Calculated properties

DFT (PBEsol) predicts that tetragonal MnFe2Pd4Ni5 in P4/mmm, #123 has a lattice parameter along the a axis of 3.687 angstrom and a c lattice constant of 10.82 angstrom.
DFT (r2SCAN) gives orthorhombic SrPtZn in Pnma, #62 a lattice parameter along the a axis of 7.426 angstrom, a b-axis length of 4.519 angstrom and a c lattice constant of 7.774 angstrom.
DFT (PBEsol) predicts that the Ga_{B} defect in tetragonal diiron boride (Fe2B) in I4/mcm, #140 (6.25% Ga) has a lattice parameter along the a axis of 5.031 angstrom, a c lattice constant of 4.195 angstrom, an average bond length at the dopant site (10 nearest neighbors) of 2.271 angstrom and a relative change in volume per atom of 2.813 %.
DFT (r2SCAN) gives the O_{N} defect in rhombohedral Ti4WC4N in R-3m, #166 (1 in 4) a lattice parameter along the a axis of 3.050 angstrom, a c lattice constant of 37.41 angstrom, an average bond length at the dopant site (6 nearest neighbors) of 2.208 angstrom and a relative change in volume per atom of 0.179 %.
r2SCAN+D3(BJ) predicts that the Sn_{Te} defect in 1T-hafnium ditelluride in P-3m1, #164 (1 in 18) has a lattice parameter along the a axis of 3.939 angstrom, a c lattice constant of 6.686 angstrom, an average bond length at the dopant site (3 nearest neighbors) of 2.975 angstrom and a relative change in volume per atom of -2.281 %.
DFT (r2SCAN) gives HgZn2Se2Te in P3m1 a lattice parameter along the a axis of 4.229 angstrom and a c lattice constant of 10.37 angstrom.
DFT (r2SCAN) gives Cl substituting for O (site 1 of 3) in Rb2MoO4 in C2/m (1 in 16) a lattice parameter along the a axis of 12.90 angstrom, a b-axis length of 6.412 angstrom, a c lattice constant of 7.976 angstrom, an avg. dopant–NN distance of 2.375 angstrom and a relative change in volume per atom of 4.403 %.
DFT (r2SCAN) gives the Y_{Hf} defect in monoclinic HfCr2Al5 in C2/m, #12 (1 in 4) a lattice parameter along the a axis of 5.703 angstrom, a b-axis length of 5.704 angstrom, a c lattice constant of 8.444 angstrom, an average bond length at the dopant site (12 nearest neighbors) of 2.958 angstrom and a relative change in volume per atom of 7.216 %.
DFT (r2SCAN) gives chalcopyrite cadmium germanium arsenide a lattice parameter along the a axis of 5.981 angstrom and a c lattice constant of 11.29 angstrom. Experiment gives CdGeAs2 (I-42d) a = 5.943, c = 11.217 Å (tetragonal).
DFT (r2SCAN) gives the Ga_{Sn} defect in trigonal LaRhSn in P31m, #157 (1 in 9) a lattice parameter along the a axis of 7.466 angstrom, a c lattice constant of 4.246 angstrom, an average bond length at the dopant site (12 nearest neighbors) of 3.134 angstrom and a relative change in volume per atom of -0.968 %.
DFT (PBEsol) predicts that As substituting for S (next to 5 Gd) in GdS2 in P21/c (1 in 16) has a lattice parameter along the a axis of 7.902 angstrom, a b-axis length of 3.893 angstrom, a c lattice constant of 7.767 angstrom, an average bond length at the dopant site (5 nearest neighbors) of 2.881 angstrom and a relative change in volume per atom of 0.879 %.
DFT (r2SCAN) gives V substituting for Zr (site 2 of 2) in Zr3Ti4N7 in R-3m (11.1% V) a lattice parameter along the a axis of 3.095 angstrom, a c lattice constant of 53.06 angstrom, an average bond length at the dopant site (6 nearest neighbors) of 2.199 angstrom and a relative change in volume per atom of -1.062 %.
DFT (PBEsol) predicts that Nb2GaN in P63/mmc has a lattice parameter along the a axis of 3.124 angstrom and a c lattice constant of 13.19 angstrom.
DFT (r2SCAN) gives the Si_{Al} defect in cubic La6Al2NO in Fm-3m, #225 (1 in 8) a lattice parameter along the a axis of 10.11 angstrom, an average bond length at the dopant site (12 nearest neighbors) of 3.544 angstrom and a relative change in volume per atom of -0.637 %.
DFT (PBEsol) gives Fe2Co in P-6m2 a lattice parameter along the a axis of 2.426 angstrom and a c lattice constant of 11.57 angstrom.
DFT (r2SCAN) predicts that monoclinic ordered GaP0.125As0.875 in Cm, #8 has a lattice parameter along the a axis of 26.12 angstrom, a b-axis length of 3.989 angstrom and a c lattice constant of 6.910 angstrom.
DFT (r2SCAN) predicts that the Mg_{Ca} defect in rhombohedral CaScS2 in R-3m, #166 (1 in 7) has a lattice parameter along the a axis of 3.786 angstrom, a c lattice constant of 19.00 angstrom, an average bond length at the dopant site (6 nearest neighbors) of 2.667 angstrom and a relative change in volume per atom of -1.526 %.
DFT (r2SCAN) predicts that the Ge_{Pd} defect in δ-Pd2Al3 (5.56% Ge) has a lattice parameter along the a axis of 4.233 angstrom, a c lattice constant of 5.157 angstrom, an average bond length at the dopant site (11 nearest neighbors) of 2.769 angstrom and a relative change in volume per atom of 0.686 %.
DFT (r2SCAN) predicts that the Sn_{Bi} defect in cubic Ga4As3Bi in P-43m, #215 (1 in 4) has a lattice parameter along the a axis of 5.826 angstrom, an average bond length at the dopant site (4 nearest neighbors) of 2.554 angstrom and a relative change in volume per atom of -0.716 %.
DFT (r2SCAN) predicts that tetragonal Sr2YAg2 in P4/mbm, #127 has a lattice parameter along the a axis of 8.175 angstrom and a c lattice constant of 4.706 angstrom.
DFT (r2SCAN) predicts that La6Al2O in Fm-3m has a lattice parameter along the a axis of 10.12 angstrom.
DFT (r2SCAN) predicts that Ni substituting for W in WRh3 in P63/mmc (1 in 6) has a lattice parameter along the a axis of 5.446 angstrom, a c lattice constant of 4.338 angstrom, an average bond length at the dopant site (12 nearest neighbors) of 2.707 angstrom and a relative change in volume per atom of -0.809 %.
DFT (PBEsol) gives the Cu_{Fe} defect in rhombohedral Sc3Fe2Co7 in R-3m, #166 (1 in 6) a lattice parameter along the a axis of 4.783 angstrom, a c lattice constant of 23.30 angstrom, an average bond length at the dopant site (6 nearest neighbors) of 2.399 angstrom and a relative change in volume per atom of 0.146 %.
DFT (r2SCAN) predicts that P substituting for B in W2B in I4/mcm (1 in 8) has a lattice parameter along the a axis of 5.605 angstrom, a c lattice constant of 4.769 angstrom, an average bond length at the dopant site (10 nearest neighbors) of 2.453 angstrom and a relative change in volume per atom of 1.809 %.
DFT (r2SCAN) predicts that tetragonal Sc4InGa2N7 in I4mm, #107 has a lattice parameter along the a axis of 3.175 angstrom and a c lattice constant of 31.01 angstrom.
DFT (r2SCAN) gives the P_{N} defect in trigonal Ta2CN in P-3m1, #164 (1 in 8) a lattice parameter along the a axis of 3.049 angstrom, a c lattice constant of 11.54 angstrom, an average bond length at the dopant site (6 nearest neighbors) of 2.418 angstrom and a relative change in volume per atom of 3.093 %.
DFT (r2SCAN) gives the O_{N} defect (site 1 of 3) in monoclinic Ga3AlN3P in Pm, #6 (1 in 12) a lattice parameter along the a axis of 5.477 angstrom, a b-axis length of 3.340 angstrom, a c lattice constant of 5.756 angstrom, an average bond length at the dopant site (4 nearest neighbors) of 2.046 angstrom and a relative change in volume per atom of 0.658 %.
DFT (r2SCAN) predicts that HfZr2Ti4N7 in R3m has a lattice parameter along the a axis of 3.109 angstrom and a c lattice constant of 52.94 angstrom.
DFT (r2SCAN) gives O substituting for S in Cu3AsS4 in I-42m (1 in 16) a lattice parameter along the a axis of 5.258 angstrom, a c lattice constant of 10.36 angstrom, an average bond length at the dopant site (4 nearest neighbors) of 2.303 angstrom and a relative change in volume per atom of -1.239 %.
DFT (r2SCAN) predicts that the Mo_{Au} defect in β-Ti3Au in Pm-3n, #223 (12.5% Mo) has a lattice parameter along the a axis of 5.087 angstrom, an average bond length at the dopant site (12 nearest neighbors) of 2.814 angstrom and a relative change in volume per atom of 0.107 %.
DFT (r2SCAN) gives the Cu_{V} defect in trirutile Ta2VO6 (1 in 4) (remark: not the ground state) a lattice parameter along the a axis of 4.757 angstrom, a c lattice constant of 9.132 angstrom, an average bond length at the dopant site (6 nearest neighbors) of 2.161 angstrom and a relative change in volume per atom of -0.388 %.
DFT (r2SCAN) predicts that the Ge_{Si} defect in orthorhombic ordered ZnSn0.5Si0.5N2 in Pmn2_1, #31 (1 in 4) has a lattice parameter along the a axis of 6.383 angstrom, a b-axis length of 5.643 angstrom, a c lattice constant of 5.276 angstrom, an average bond length at the dopant site (4 nearest neighbors) of 1.858 angstrom and a relative change in volume per atom of 1.275 %.